Computed values

According to r2SCAN+U, La7Cu16TaO32 (P2) (remark: the magnetic order is undecided) has a net spin moment of 0.18 μ_B/atom.
According to r²SCAN, LiB4 (I-42m) has a mean atomic volume of 7.4 Å³/atom.
At the HSE06 level, Sr3Ge2Sb4 (P21/c) shows a calculated E_g of 0.90 eV.
At the r²SCAN level, the (1 1 2) Ga2SeS surface (C2/c) shows a surface energy per unit area of 0.18 J m-2.
At the r²SCAN level, the (1 0 -1) τ1-Fe3Al3Si2 surface shows a non-dissociative NH3 adsorption energy with the r2SCAN functional of -1.33 eV.
At the r2SCAN+rVV10 level, CsSe3S3 (P-1) shows a Wulff-shape surface energy Σγ_hkl A_hkl/ΣA_hkl of 0.19 J m-2, a flatness of the Wulff polyhedron of 1.18, an elongation of the equilibrium morphology of 1.11 and a nanoparticle formation energy (size 5 nm) of -0.280 eV atom⁻¹.
According to r2SCAN+rVV10, CuMg2GaTe4 (I-42m) has a mean atomic volume of 30.1 Å³/atom.
According to G0W0@r2SCAN (with r2SCAN's spin-orbit coupling added), LaV3O9 (P21/m) has a calculated minimum direct band gap (G0W0+SOC) of 4.71 eV and a calculated difference between the direct and fundamental band gaps (G0W0+SOC) of 0.03 eV.
According to r²SCAN, CdSiP2 (Pna21) has a modulus of elasticity in shear of 42 GPa and an elastic modulus (E) of 107 GPa.
According to r²SCAN, Ca2IrTaO6 (P21/c) has a net spin moment of 0.00 μ_B/atom.
According to GGA-PBEsol, the (10-12) ScCuSb surface (P63mc) has a surface energy per unit area of 1.23 J m-2.
According to HSEsol, ScPtAl (Pnma) has a calculated E_g of 0.00 eV.
At the HSE06 level, pyrochlore Lu2Ge2O7 (Fd-3m) shows a net spin moment of 0.00 μ_B/atom.
According to r²SCAN, Sr2Ni9B (P6/mmm) (remark: the magnetic order is undecided) has a net spin moment of 0.26 μ_B/atom.
At the GGA-PBEsol level, Nb2Ni3Si (P63/mmc) shows a ΔH_f of -0.52 eV atom⁻¹.
According to r²SCAN, ScMoGaGe3 (C2) has an incompressibility of 126 GPa.